GGA-PBE gives Ti2GeO6 (C2) (remark: doubtful) an orientationally averaged effective hole mass (harmonic average) of 2.696 mₑ. GGA-PBE predicts that Pb2FeBiO6 (Fm-3m) (remark: not the ground state) has a highest spin moment of any atom of 2.276 Bohr magnetons.